Relaxed structures from a DFT study of an ordered monolayer of C6H6O (R-OH → RO* + ½ H2, R = phenyl) on bare Cu(100)

They can include metastable forms, forms that only their symmetry keeps from distorting, and reference structures, such as a clean host or a free molecule. Many lattices were held, and may come from another functional. Learned potentials proposed many of the starting structures, and made any amorphous part.

A slab (12 C, 24 Cu, 10 H and 2 O atoms), relaxed in rev-vdW-DF2 with the first 12 atoms held:
48
Lattice="5.035 0 0 0 7.5525 0 0 0 30" pbc="T T F"
Cu 1.259 1.259 1
Cu 3.776 1.259 1
Cu 1.259 3.776 1
Cu 3.776 3.776 1
Cu 1.259 6.294 1
Cu 3.776 6.294 1
Cu 0 0 2.78
Cu 2.518 0 2.78
Cu 0 2.518 2.78
Cu 2.518 2.518 2.78
Cu 0 5.035 2.78
Cu 2.518 5.035 2.78
Cu 1.259 1.258 4.549
Cu 3.775 1.26 4.624
Cu 1.254 3.794 4.639
Cu 3.771 3.767 4.627
Cu 3.787 6.303 4.644
Cu 1.263 6.277 4.656
Cu 0 0.005 6.424
Cu 2.51 2.513 6.402
Cu 5.011 2.529 6.398
Cu 2.546 7.547 6.415
Cu 0.045 5.059 6.49
Cu 2.482 5.051 6.474
O 1.233 1.305 7.665
O 3.768 4.641 7.928
C 1.2 1.45 9.046
H 1.893 6.186 8.996
H 3.029 2.588 9.087
C 3.724 5.06 9.228
H 4.402 0.323 9.284
C 2.21 2.174 9.683
H 0.493 4.002 9.75
C 2.672 5.859 9.695
C 0.149 0.901 9.786
C 4.71 4.623 10.122
C 2.598 6.192 11.046
C 2.155 2.375 11.062
C 0.103 1.111 11.164
H 1.769 6.808 11.396
H 2.94 2.963 11.543
C 4.627 4.961 11.471
H 4.307 0.693 11.732
C 1.1 1.848 11.807
C 3.567 5.738 11.944
H 0.368 4.608 12.154
H 1.049 2.012 12.886
H 3.5 5.997 13.004

A slab (12 C, 24 Cu, 10 H and 2 O atoms), relaxed in rev-vdW-DF2 with the first 12 atoms held:
48
Lattice="-5.035 5.035 0 -2.5175 -5.035 0 0 0 30" pbc="T T F"
Cu -3.776 -1.259 1
Cu -1.259 -1.259 1
Cu -6.294 1.259 1
Cu -3.776 1.259 1
Cu -1.259 1.259 1
Cu -3.776 3.776 1
Cu -2.518 -2.517 2.78
Cu -5.035 0 2.78
Cu -2.518 0 2.78
Cu 0 0 2.78
Cu -5.035 2.518 2.78
Cu -2.518 2.518 2.78
Cu -3.777 -1.259 4.635
Cu -1.256 -1.255 4.642
Cu -6.294 1.258 4.635
Cu -3.773 1.262 4.643
Cu -1.261 1.256 4.595
Cu -3.779 3.773 4.595
Cu -2.5 -2.501 6.409
Cu -5.02 0.016 6.411
Cu -2.543 -0.023 6.445
Cu -5.057 2.495 6.444
Cu -5.033 -2.516 6.454
Cu -0.001 0.001 6.454
O -6.294 -1.253 7.706
O -1.266 1.257 7.707
H -2.15 -2.122 8.887
H -4.66 0.391 8.901
C -3.662 -3.639 9.078
C -6.178 -1.122 9.078
H -5.151 2.429 9.535
C -2.749 -2.715 9.59
C -5.265 -0.203 9.599
H -2.629 -0.089 9.55
C -4.439 3.146 9.945
C -1.917 0.632 9.953
C -2.61 -2.556 10.965
C -5.132 -0.051 10.976
H -1.893 -1.829 11.344
C -1.77 0.799 11.331
C -4.298 3.305 11.324
H -4.414 0.67 11.363
C -3.378 -3.315 11.845
C -5.907 -0.813 11.848
H -2.377 0.198 12.012
H -4.91 2.703 11.999
H -3.268 -3.189 12.925
H -5.802 -0.693 12.929

A slab (12 C, 24 Cu, 10 H and 2 O atoms), relaxed in rev-vdW-DF2 with the first 12 atoms held:
48
Lattice="5.035 0 0 0 7.5525 0 0 0 30" pbc="T T F"
Cu 1.259 1.259 1
Cu 3.776 1.259 1
Cu 1.259 3.776 1
Cu 3.776 3.776 1
Cu 1.259 6.294 1
Cu 3.776 6.294 1
Cu 0 0 2.78
Cu 2.518 0 2.78
Cu 0 2.518 2.78
Cu 2.518 2.518 2.78
Cu 0 5.035 2.78
Cu 2.518 5.035 2.78
Cu 1.255 1.259 4.609
Cu 3.803 1.273 4.643
Cu 1.255 3.775 4.628
Cu 1.228 6.292 4.61
Cu 3.764 6.291 4.604
Cu 3.809 3.763 4.657
Cu 2.488 0.004 6.348
Cu 2.487 5.05 6.358
Cu 4.976 0.019 6.452
Cu 0.038 2.513 6.514
Cu 2.637 2.55 6.452
Cu 4.977 4.984 6.497
O 1.413 2.174 7.927
O 0.175 6.308 7.95
H 2.925 7.537 8.666
H 3.434 3.616 8.906
C 1.568 2.564 9.23
C 4.719 6.447 9.221
C 3.535 7.145 9.494
C 2.686 3.299 9.644
H 4.792 1.585 9.849
H 1.346 5.377 10.063
C 0.62 2.161 10.178
C 0.439 5.937 10.285
C 3.155 7.389 10.814
H 2.248 0.406 11.011
C 2.854 3.605 10.994
H 3.727 4.179 11.299
C 0.799 2.466 11.525
C 0.058 6.192 11.601
C 1.921 3.185 11.943
C 3.937 6.927 11.874
H 0.051 2.128 12.247
H 0.681 5.81 12.414
H 3.638 7.135 12.905
H 2.067 3.424 13

A slab (12 C, 28 Cu, 10 H and 2 O atoms), relaxed in rev-vdW-DF2 with the first 14 atoms held:
52
Lattice="-7.5525 2.5175 0 -2.5175 -5.035 0 0 0 30" pbc="T T F"
Cu -3.776 -3.776 1
Cu -8.811 -1.259 1
Cu -6.294 -1.259 1
Cu -3.776 -1.259 1
Cu -1.259 -1.259 1
Cu -6.294 1.259 1
Cu -3.776 1.259 1
Cu -7.553 -2.517 2.78
Cu -5.035 -2.518 2.78
Cu -2.518 -2.518 2.78
Cu -7.553 0 2.78
Cu -5.035 0 2.78
Cu -2.518 0 2.78
Cu 0 0 2.78
Cu -3.77 -3.764 4.63
Cu -8.815 -1.256 4.633
Cu -6.287 -1.256 4.586
Cu -3.774 -1.274 4.645
Cu -6.301 1.272 4.65
Cu -3.79 1.253 4.644
Cu -1.254 -1.27 4.662
Cu -7.539 -2.533 6.421
Cu -5.051 -2.54 6.433
Cu -7.569 0.011 6.42
Cu -2.534 0.017 6.406
Cu -2.538 -2.433 6.513
Cu -4.986 0.01 6.473
Cu -7.564 2.475 6.469
O -6.323 -0.886 7.771
O -2.495 -3.797 7.955
C -3.271 -3.848 9.074
C -6.444 -0.559 9.107
H -4.731 0.768 9.118
H -3.49 -1.702 9.198
H -0.683 -0.973 9.217
H -8.168 -1.822 9.376
C -3.729 -2.662 9.669
C -1.046 -0.049 9.678
C -5.553 0.34 9.706
C -7.479 -1.128 9.86
C -4.429 -2.711 10.874
C -1.748 -0.084 10.883
C -5.712 0.674 11.052
C -7.632 -0.783 11.202
H -4.766 -1.78 11.335
H -1.957 -1.05 11.347
C -4.69 -3.936 11.493
H -5.014 1.378 11.507
H -8.457 -1.22 11.772
C -6.751 0.12 11.805
H -5.225 -3.97 12.445
H -6.876 0.397 12.853

A slab (12 C, 28 Cu, 10 H and 2 O atoms), relaxed in rev-vdW-DF2 with the first 14 atoms held:
52
Lattice="-7.5525 2.5175 0 -2.5175 -5.035 0 0 0 30" pbc="T T F"
Cu -3.776 -3.776 1
Cu -8.811 -1.259 1
Cu -6.294 -1.259 1
Cu -3.776 -1.259 1
Cu -1.259 -1.259 1
Cu -6.294 1.259 1
Cu -3.776 1.259 1
Cu -7.553 -2.517 2.78
Cu -5.035 -2.518 2.78
Cu -2.518 -2.518 2.78
Cu -7.553 0 2.78
Cu -5.035 0 2.78
Cu -2.518 0 2.78
Cu 0 0 2.78
Cu -8.816 -1.254 4.581
Cu -6.294 -1.26 4.632
Cu -3.764 -1.269 4.599
Cu -6.295 1.248 4.647
Cu -6.289 -3.76 4.662
Cu -3.779 -3.779 4.667
Cu -1.267 -1.255 4.658
Cu -7.524 -2.529 6.446
Cu -7.541 0.011 6.44
Cu -5.077 0.034 6.428
Cu -0.021 -0.037 6.444
Cu -5.034 -2.511 6.457
Cu -2.504 -2.531 6.465
Cu -2.506 0.021 6.478
O -8.803 -1.373 7.703
O -3.868 -1.035 7.747
C -8.925 -1.481 9.079
C -4.049 -0.794 9.094
H -6.379 1.388 9.077
H -5.808 -2.044 9.219
H -2.336 0.521 9.246
H -1.394 -1.863 9.363
C -8.988 -2.741 9.687
C -5.116 -1.398 9.771
C -3.167 0.049 9.785
C -1.463 -2.837 9.853
C -5.284 -1.177 11.138
C -6.656 2.207 11.068
C -1.65 -2.936 11.231
C -3.339 0.259 11.153
H -6.712 1.221 11.531
H -5.154 -4.126 11.682
H -6.126 -1.648 11.653
H -1.744 -2.021 11.821
C -9.287 -1.672 11.844
C -4.392 -0.357 11.837
H -9.439 -1.748 12.923
H -4.526 -0.186 12.907

A slab (12 C, 28 Cu, 10 H and 2 O atoms), relaxed in rev-vdW-DF2 with the first 14 atoms held:
52
Lattice="-7.5525 2.5175 0 -2.5175 -5.035 0 0 0 30" pbc="T T F"
Cu -3.776 -3.776 1
Cu -8.811 -1.259 1
Cu -6.294 -1.259 1
Cu -3.776 -1.259 1
Cu -1.259 -1.259 1
Cu -6.294 1.259 1
Cu -3.776 1.259 1
Cu -7.553 -2.517 2.78
Cu -5.035 -2.518 2.78
Cu -2.518 -2.518 2.78
Cu -7.553 0 2.78
Cu -5.035 0 2.78
Cu -2.518 0 2.78
Cu 0 0 2.78
Cu -6.297 -3.76 4.609
Cu -3.774 -3.75 4.637
Cu -3.781 -1.282 4.636
Cu -1.256 -1.274 4.607
Cu -8.788 -1.261 4.655
Cu -6.318 -1.253 4.657
Cu -6.294 1.259 4.661
Cu -2.547 -5.021 6.382
Cu -5.007 -0.012 6.385
Cu -2.518 0 6.358
Cu -7.625 -2.54 6.525
Cu -4.998 -2.514 6.48
Cu -2.554 -2.519 6.472
Cu -7.48 0.024 6.536
O -6.265 -2.733 7.963
O -1.3 -2.271 7.963
H -3.164 -3.935 8.858
H -4.437 -1.024 8.865
C -1.516 -2.595 9.272
C -6.133 -2.312 9.255
C -2.55 -3.47 9.641
C -5.117 -1.421 9.632
H -5.263 1.508 9.924
H -7.483 1.204 9.968
C -6.99 -2.839 10.233
C -8.289 0.531 10.266
C -2.824 -3.699 10.988
C -4.937 -1.096 10.976
H -3.655 -4.354 11.261
H -4.121 -0.428 11.26
C -6.802 -2.508 11.572
C -8.57 0.293 11.61
C -2.066 -3.074 11.98
C -5.772 -1.642 11.952
H -7.472 -2.931 12.326
H -7.96 0.779 12.376
H -2.293 -3.245 13.034
H -5.62 -1.392 13.005

A slab (12 C, 32 Cu, 10 H and 2 O atoms), relaxed in rev-vdW-DF2 with the first 16 atoms held:
56
Lattice="-7.5525 5.035 0 -2.5175 -5.035 0 0 0 30" pbc="T T F"
Cu -3.776 -3.776 1
Cu -6.294 -1.259 1
Cu -3.776 -1.259 1
Cu -1.259 -1.259 1
Cu -8.811 1.259 1
Cu -6.294 1.259 1
Cu -3.776 1.259 1
Cu -6.294 3.776 1
Cu -5.035 -2.518 2.78
Cu -2.517 -2.518 2.78
Cu -7.552 0 2.78
Cu -5.035 0 2.78
Cu -2.518 0 2.78
Cu 0 0 2.78
Cu -7.552 2.518 2.78
Cu -5.035 2.518 2.78
Cu -3.787 -3.764 4.637
Cu -6.282 -1.256 4.634
Cu -3.766 -1.269 4.636
Cu -1.274 -1.263 4.618
Cu -8.8 1.272 4.581
Cu -3.788 1.266 4.62
Cu -6.299 3.745 4.62
Cu -6.282 1.273 4.65
Cu -7.528 5.018 6.339
Cu -5.035 -2.495 6.448
Cu -7.561 0.006 6.364
Cu -5.085 -0.01 6.439
Cu -2.455 -0.02 6.42
Cu -2.548 -2.553 6.461
Cu -7.529 2.541 6.482
Cu -5.06 2.594 6.498
O -3.73 0.258 7.942
O -8.806 2.075 7.974
C -3.799 1.465 8.525
H -1.168 -0.412 8.738
H -5.966 1.432 8.66
H -4.168 -3.33 8.796
C -5.069 2.043 8.808
C -5.148 -2.856 8.911
C -1.354 -2.493 9.252
C -5.15 3.255 9.513
C -5.26 -1.657 9.63
C -1.316 -1.124 9.558
H -6.142 3.637 9.766
C -6.513 -1.107 9.918
H -4.347 -1.161 9.963
H -9.109 0.56 10.057
C -9.075 1.621 10.3
H -6.591 -0.174 10.481
C -1.491 -0.686 10.871
H -1.485 0.385 11.084
C -1.672 -2.972 11.614
C -1.668 -1.606 11.909
H -9.357 1.328 12.413
H -1.803 -1.259 12.935

A slab (12 C, 32 Cu, 10 H and 2 O atoms), relaxed in rev-vdW-DF2 with the first 16 atoms held:
56
Lattice="-7.5525 5.035 0 -2.5175 -5.035 0 0 0 30" pbc="T T F"
Cu -3.776 -3.776 1
Cu -6.294 -1.259 1
Cu -3.776 -1.259 1
Cu -1.259 -1.259 1
Cu -8.811 1.259 1
Cu -6.294 1.259 1
Cu -3.776 1.259 1
Cu -6.294 3.776 1
Cu -5.035 -2.518 2.78
Cu -2.517 -2.518 2.78
Cu -7.552 0 2.78
Cu -5.035 0 2.78
Cu -2.518 0 2.78
Cu 0 0 2.78
Cu -7.552 2.518 2.78
Cu -5.035 2.518 2.78
Cu -6.267 -1.257 4.598
Cu -3.753 -1.266 4.644
Cu -1.278 -1.247 4.647
Cu -3.774 1.245 4.603
Cu -8.818 1.276 4.605
Cu -6.291 1.265 4.621
Cu -6.323 3.758 4.602
Cu -3.772 -3.766 4.674
Cu -7.572 -0.037 6.326
Cu -5.038 -2.484 6.427
Cu -10.056 -0.004 6.415
Cu -5.13 0.006 6.446
Cu -5.01 2.549 6.374
Cu -2.526 -2.53 6.511
Cu -2.498 0.035 6.473
Cu -7.469 2.459 6.465
O -3.833 0.108 7.956
O -8.714 2.601 8.007
H -6.63 4.226 8.346
H -4.453 -3.224 8.688
C -4.002 1.167 8.786
C -1.034 -1.499 8.98
C -7.469 4.392 9.04
C -5.454 -2.992 9.081
H -6.078 0.699 9.168
C -5.254 1.379 9.405
H -2.871 -2.063 9.944
C -5.639 -1.95 9.997
C -2.006 -1.403 9.993
C -9.837 0.268 10.092
H -8.949 0.902 10.12
H -4.81 -1.275 10.215
C -5.41 2.401 10.339
C -6.865 -1.772 10.635
H -6.376 2.535 10.832
C -1.849 -0.496 11.036
C -0.728 0.344 11.097
H -6.998 -0.964 11.358
H -2.618 -0.434 11.813
H -3.131 -3.98 11.919

A slab (12 C, 32 Cu, 10 H and 2 O atoms), relaxed in rev-vdW-DF2 with the first 16 atoms held:
56
Lattice="2.5175 10.07 0 -5.035 0 0 0 0 30" pbc="T T F"
Cu -3.776 1.259 1
Cu -1.259 1.259 1
Cu -3.776 3.776 1
Cu -1.259 3.776 1
Cu -1.259 6.294 1
Cu 1.259 6.294 1
Cu -1.259 8.811 1
Cu 1.259 8.811 1
Cu -2.518 0 2.78
Cu 0 0 2.78
Cu -2.518 2.518 2.78
Cu 0 2.518 2.78
Cu -2.518 5.035 2.78
Cu 0 5.035 2.78
Cu -2.518 7.553 2.78
Cu 0 7.553 2.78
Cu -3.769 1.252 4.641
Cu -3.775 3.779 4.573
Cu -1.257 3.777 4.625
Cu 1.255 6.302 4.643
Cu -1.261 8.811 4.641
Cu 1.255 8.81 4.635
Cu -1.265 1.264 4.66
Cu -1.25 6.291 4.666
Cu -5.012 0.011 6.442
Cu -2.51 2.532 6.43
Cu -0.028 2.493 6.423
Cu -0.006 5.025 6.439
Cu -2.487 5.056 6.425
Cu -2.524 0.068 6.472
Cu -2.52 7.533 6.459
Cu -0.033 7.503 6.467
O -3.777 3.767 7.723
O 0.243 8.825 7.953
C 1.366 8.755 8.693
H -0.886 0.829 8.837
H 1.291 6.601 8.864
C -3.735 3.747 9.097
C 1.856 7.5 9.124
C 2.042 9.925 9.117
H -1.969 2.52 9.157
H -0.454 4.977 9.315
C -2.72 3.042 9.757
C 0.341 4.443 9.845
C -2.103 7.431 10.014
C -1.91 9.834 9.996
H -3.933 0.681 10.326
H -1.783 6.451 10.379
C -1.464 8.591 10.453
H -0.616 8.53 11.139
C -2.668 3.029 11.15
C 0.41 4.44 11.238
H -1.87 2.475 11.65
H -0.34 4.988 11.813
C -3.617 3.731 11.899
H -3.571 3.727 12.99
